InPS4 [I-4] was studied in r2SCAN, where its density-of-states mass of the electrons equals 0.48 mₑ, its electron mass in the lightest direction in r2SCAN equals 0.46 mₑ, its electron mass in the heaviest direction equals 0.61 mₑ, its electrons' distance to the next band at their edge equals 0.63 eV, its density-of-states mass of the holes equals 1.63 mₑ and its hole mass in the lightest direction equals 0.75 mₑ.
Within r2SCAN+rVV10, rhombohedral CaSb₂Se₂S₂ [R3̄m] is found to have a density-of-states mass of the electrons of 0.27 mₑ, an electron mass in the lightest direction of 0.19 mₑ, an electron mass in the heaviest direction of 0.75 mₑ, an electrons' distance to the next band at their edge of 0.42 eV, a density-of-states mass of the holes of 0.44 mₑ and a hole mass in the lightest direction of 0.46 mₑ.
orthorhombic RaAg₂GeSe₄ [I222] was studied in r2SCAN+rVV10, where its density-of-states mass of the electrons equals 0.50 mₑ, its electron mass in the lightest direction equals 0.38 mₑ, its electron mass in the heaviest direction equals 0.48 mₑ, its electrons' distance to the next band at their edge equals 1.98 eV, its density-of-states mass of the holes equals 0.40 mₑ and its hole mass in the lightest direction equals 0.33 mₑ.
rhombohedral AgInP₂Se₆ [R3] was studied in r2SCAN, where its density-of-states mass of the electrons equals 0.30 mₑ, its electron mass in the lightest direction equals 0.18 mₑ, its electron mass in the heaviest direction equals 0.90 mₑ, its electrons' distance to the next band at their edge equals 1.07 eV, its density-of-states mass of the holes equals 5.86 mₑ and its hole mass in the lightest direction equals 1.31 mₑ.
Within r2SCAN+rVV10, rhombohedral HgGa₄As₄Se [R3m] is found to have a density-of-states mass of the electrons of 0.05 mₑ, an electron mass in the lightest direction of 0.05 mₑ, an electron mass in the heaviest direction of 0.05 mₑ, an electrons' distance to the next band at their edge of 0.63 eV, a density-of-states mass of the holes of 1.06 mₑ and a hole mass in the lightest direction of 0.33 mₑ.
monoclinic PbCdI₄ [C2/m] was studied in r2SCAN+rVV10, where its density-of-states mass of the electrons equals 0.50 mₑ, its electron mass in the lightest direction equals 0.33 mₑ, its electron mass in the heaviest direction equals 0.80 mₑ, its electrons' distance to the next band at their edge equals 0.68 eV, its density-of-states mass of the holes equals 1.21 mₑ and its hole mass in the lightest direction equals 0.57 mₑ.
Within r2SCAN, monoclinic LiMgCd₃P₃ [Cm] is found to have a density-of-states mass of the electrons of 0.11 mₑ, an electron mass in the lightest direction of 0.10 mₑ, an electron mass in the heaviest direction of 0.13 mₑ, an electrons' distance to the next band at their edge of 1.36 eV, a density-of-states mass of the holes of 0.67 mₑ and a hole mass in the lightest direction of 0.15 mₑ.
tetragonal Pb₄OSe₃ [P4/nmm] was studied in r2SCAN+rVV10, where its density-of-states mass of the electrons equals 0.97 mₑ, its electron mass in the lightest direction equals 0.19 mₑ, its electron mass in the heaviest direction equals 9.44 mₑ, its electrons' distance to the next band at their edge equals 0.01 eV, its density-of-states mass of the holes equals 0.80 mₑ and its hole mass in the lightest direction equals 0.13 mₑ.
Within r2SCAN+D4, FeOCl-type ZrNBr is found to have a density-of-states mass of the electrons of 1.41 mₑ, an electrons' least distance to the next band, among the states near their edge of 1.33 eV, an electron mass in the lightest direction of 0.34 mₑ, an electrons' distance to the next band at their edge of 1.44 eV, a density-of-states mass of the holes of 1.38 mₑ and a holes' least distance to the next band, among the states near their edge of 0.50 eV.
Within r2SCAN, hexagonal BaS [P6₃/mmc] is found to have a density-of-states mass of the electrons of 1.38 mₑ, an electron mass in the lightest direction of 0.44 mₑ, an electron mass in the heaviest direction of 0.74 mₑ, an electrons' distance to the next band at their edge of 2.18 eV, a density-of-states mass of the holes of 0.84 mₑ and a hole mass in the lightest direction of 0.26 mₑ.
Within r2SCAN+D4, alpha-BiBr [C2/m] is found to have a density-of-states mass of the electrons of 0.61 mₑ, an electrons' least distance to the next band, among the states near their edge of 0.00 eV, an electron mass in the lightest direction of 0.13 mₑ, an electron mass in the heaviest direction of 4.31 mₑ, an electrons' distance to the next band at their edge of 0.04 eV and a density-of-states mass of the holes of 0.57 mₑ.
orthorhombic CaLu₂Po₄ [Imma] was studied in r2SCAN+rVV10, where its density-of-states mass of the electrons equals 0.51 mₑ, its electron mass in the lightest direction equals 0.22 mₑ, its electron mass in the heaviest direction equals 2.48 mₑ, its electrons' distance to the next band at their edge equals 0.12 eV, its density-of-states mass of the holes equals 0.61 mₑ and its hole mass in the lightest direction equals 0.38 mₑ.
Within r2SCAN+rVV10, hexagonal CaAgP [P6₃/mmc] is found to have a density-of-states mass of the electrons of 1.653 mₑ, an electron mass in the lightest direction of 0.31 mₑ, an electron mass in the heaviest direction of 2.121 mₑ, an electrons' distance to the next band at their edge of 0.46 eV, a density-of-states mass of the holes of 0.338 mₑ and a hole mass in the lightest direction of 0.121 mₑ.
Cd7Se6Br2 [P-4m2] was studied in r2SCAN+D4, where its density-of-states mass of the electrons equals 0.15 mₑ, its electrons' least distance to the next band, among the states near their edge equals 0.75 eV, its electron mass in the lightest direction equals 0.14 mₑ, its electron mass in the heaviest direction equals 0.20 mₑ, its electrons' distance to the next band at their edge equals 0.95 eV and its density-of-states mass of the holes equals 2.13 mₑ.
Within r2SCAN+D4, GaTeI [P3m1] is found to have a density-of-states mass of the electrons of 0.17 mₑ, an electrons' least distance to the next band, among the states near their edge of 2.84 eV, an electron mass in the lightest direction of 0.13 mₑ, an electron mass in the heaviest direction of 0.33 mₑ, an electrons' distance to the next band at their edge of 2.96 eV and a density-of-states mass of the holes of 2.79 mₑ.
rhombohedral Na₂Ge(BO₃)₂ [R3̄m] was studied in r2SCAN, where its density-of-states mass of the electrons equals 0.47 mₑ, its electron mass in the lightest direction equals 0.43 mₑ, its electron mass in the heaviest direction equals 0.58 mₑ, its electrons' distance to the next band at their edge equals 1.83 eV, its density-of-states mass of the holes equals 2.08 mₑ and its hole mass in the lightest direction equals 1.05 mₑ.
tetragonal ordered Cd₀.₇₅Zn₀.₂₅GeO₃ [I4₁/a] was studied in r2SCAN, where its density-of-states mass of the electrons equals 0.26 mₑ, its electron mass in the lightest direction equals 0.27 mₑ, its electron mass in the heaviest direction equals 0.27 mₑ, its electrons' distance to the next band at their edge equals 2.95 eV, its density-of-states mass of the holes equals 23.47 mₑ and its hole mass in the lightest direction equals 26.13 mₑ.
GeMoAsTe2 [P-3m1] was studied in r2SCAN, where its density-of-states mass of the electrons equals 2.65 mₑ, its electron mass in the lightest direction equals 0.56 mₑ, its electrons' distance to the next band at their edge equals 0.00 eV, its density-of-states mass of the holes equals 2.03 mₑ, its hole mass in the lightest direction equals 1.36 mₑ and its holes' distance to the next band at their edge equals 0.14 eV.
Within r2SCAN+rVV10, monoclinic Ca₃Ga₂N₄ [C2/c] is found to have a density-of-states mass of the electrons of 0.28 mₑ, an electron mass in the lightest direction of 0.25 mₑ, an electron mass in the heaviest direction of 0.36 mₑ, an electrons' distance to the next band at their edge of 0.30 eV, a density-of-states mass of the holes of 0.93 mₑ and a hole mass in the lightest direction of 0.38 mₑ.
monoclinic TlCa₂Nb₃O₁₀ [P2₁/c] was studied in r2SCAN, where its density-of-states mass of the electrons equals 1.16 mₑ, its electron mass in the lightest direction equals 0.40 mₑ, its electrons' distance to the next band at their edge equals 0.41 eV, its density-of-states mass of the holes equals 2.93 mₑ, its hole mass in the lightest direction equals 1.60 mₑ and its hole mass in the heaviest direction equals 2.70 mₑ.
rhombohedral CaZn₂O₃ [R3m] was studied in r2SCAN, where its density-of-states mass of the electrons equals 0.317 mₑ, its electron mass in the lightest direction equals 0.296 mₑ, its electron mass in the heaviest direction equals 0.399 mₑ, its electrons' distance to the next band at their edge equals 2.58 eV, its density-of-states mass of the holes equals 4.591 mₑ and its hole mass in the lightest direction equals 3.043 mₑ.
Within r2SCAN, monoclinic CaLu₂S₄ [C2/m] is found to have a density-of-states mass of the electrons of 0.92 mₑ, an electron mass in the lightest direction of 0.33 mₑ, an electron mass in the heaviest direction of 2.44 mₑ, an electrons' distance to the next band at their edge of 1.78 eV, a density-of-states mass of the holes of 1.57 mₑ and a hole mass in the lightest direction of 0.67 mₑ.
Within r2SCAN, arsenopyrite-type RuSbTe [P2₁/c] is found to have a density-of-states mass of the electrons of 3.65 mₑ, an electron mass in the lightest direction in r2SCAN of 1.92 mₑ, an electron mass in the heaviest direction in r2SCAN of 2.95 mₑ, an electrons' distance to the next band at their edge of 0.72 eV, a density-of-states mass of the holes of 1.48 mₑ and a hole mass in the lightest direction of 0.83 mₑ.
Within r2SCAN+U, CdNiO2 [R-3m] is found to have a density-of-states mass of the electrons of 0.22 mₑ, an electrons' least distance to the next band, among the states near their edge of 2.26 eV, an electron mass in the lightest direction of 0.22 mₑ, an electron mass in the heaviest direction of 0.24 mₑ, an electrons' distance to the next band at their edge of 2.50 eV and a density-of-states mass of the holes of 4.02 mₑ.
Within r2SCAN+rVV10, LiZnPS4 [I-4] is found to have a density-of-states mass of the electrons of 1.32 mₑ, an electron mass in the lightest direction of 0.74 mₑ, an electron mass in the heaviest direction of 1.74 mₑ, an electrons' distance to the next band at their edge of 1.15 eV, a density-of-states mass of the holes of 1.73 mₑ and a hole mass in the lightest direction of 1.02 mₑ.
Within r2SCAN+rVV10, BaAg2Se2 [P63/mmc] is found to have a density-of-states mass of the electrons of 0.16 mₑ, an electron mass in the lightest direction of 0.14 mₑ, an electron mass in the heaviest direction of 0.19 mₑ, an electrons' distance to the next band at their edge of 0.92 eV, a density-of-states mass of the holes of 0.81 mₑ and a hole mass in the lightest direction of 0.14 mₑ.
rhombohedral Ac₂GeI₂ [R3̄m] was studied in r2SCAN+D4, where its density-of-states mass of the electrons equals 2.58 mₑ, its electrons' least distance to the next band, among the states near their edge equals 1.91 eV, its electron mass in the lightest direction equals 0.33 mₑ, its electrons' distance to the next band at their edge equals 2.26 eV, its density-of-states mass of the holes equals 4.65 mₑ and its holes' least distance to the next band, among the states near their edge equals 0.00 eV.
Within r2SCAN, hexagonal Y2O2S [P-3m1] is found to have a density-of-states mass of the electrons of 1.10 mₑ, an electron mass in the lightest direction of 0.64 mₑ, an electron mass in the heaviest direction of 0.87 mₑ, an electrons' distance to the next band at their edge of 2.36 eV, a density-of-states mass of the holes of 3.11 mₑ and a hole mass in the lightest direction of 0.80 mₑ.
Within r2SCAN+rVV10, monoclinic Tl₂LaI₅ [P2₁/m] is found to have a density-of-states mass of the electrons of 4.66 mₑ, an electron mass in the lightest direction of 4.00 mₑ, an electrons' distance to the next band at their edge of 0.15 eV, a density-of-states mass of the holes of 1.62 mₑ, a hole mass in the lightest direction of 0.33 mₑ and a holes' distance to the next band at their edge of 0.20 eV.
Within r2SCAN+rVV10, hexagonal HgW₂S₄ [P6̄m2] is found to have a density-of-states mass of the electrons of 1.02 mₑ, an electron mass in the lightest direction of 0.64 mₑ, an electron mass in the heaviest direction of 0.67 mₑ, an electrons' distance to the next band at their edge of 0.19 eV, a density-of-states mass of the holes of 0.76 mₑ and a hole mass in the lightest direction of 0.49 mₑ.
tetragonal Sr₂GaNbO₆ [I4/mmm] was studied in r2SCAN+rVV10, where its density-of-states mass of the electrons equals 3.76 mₑ, its electron mass in the lightest direction equals 0.67 mₑ, its electron mass in the heaviest direction equals 3.48 mₑ, its electrons' distance to the next band at their edge equals 0.00 eV, its density-of-states mass of the holes equals 3.86 mₑ and its hole mass in the lightest direction equals 1.23 mₑ.
Within r2SCAN+rVV10, orthorhombic Tl₃OBr [Pmma] is found to have a density-of-states mass of the electrons of 0.30 mₑ, an electron mass in the lightest direction of 0.13 mₑ, an electron mass in the heaviest direction of 0.50 mₑ, an electrons' distance to the next band at their edge of 0.98 eV, a density-of-states mass of the holes of 0.40 mₑ and a hole mass in the lightest direction of 0.26 mₑ.